Computed values

When O3-NaScO$_{2}$ (under biaxial strain of +1% in the (0001) plane) is calculated with DFT (PBEsol) (remark: doubtful), the phonon thermal conductivity along the c-axis at room temperature is 5.234 W/(m·K).